Calculated properties

Calculations on monoclinic BaCaVO(PO4)2 (P2_1/c) with r2SCAN+U yield an other spins edge below the valence band top of 1.41 eV and an other spins edge above the conduction band bottom of 0.75 eV.
Calculations on Pb2SnSe3 (Immm) with r2SCAN+rVV10 yield an energy of formation of -0.6 eV per atom.
Calculations on SiAsPo3 (R-3) with r2SCAN+rVV10 yield an interband ε2 (0.5 eV) of 5.0, an interband ε2 (0.75 eV) of 10, an interband ε2 (1 eV) of 18, an interband ε2 (1.25 eV) of 42, an interband ε2 (1.5 eV) of 37 and an interband ε2 (2 eV) of 34.
Calculations on YAuGa (P63/mmc) with r2SCAN meta-GGA yield a states at Fermi level with spin-orbit coupling of 0.40 per eV per atom.